Computed values

[AM05] titanium orthosilicate in #63 (remark: doubtful: it includes the strain energy of another functional's geometry): structural energy difference relative to the F-43m form = 124.2 meV per atom
[PET-OMat-S (machine-learned potential)] indium monobismuthide in #59: structural energy difference relative to the F-43m form = -4.02 meV per atom
[DFT-PBEsol] NaLiO in #139 (remark: doubtful: it includes the strain energy of another functional's geometry): structural energy difference relative to the F-43m form = 1.78 meV per atom
[PET-MAD-S 1.6+D3(BJ) (machine-learned potential)] InAlSb2 in #160: structural energy difference relative to the F-43m form = 0.01 meV per atom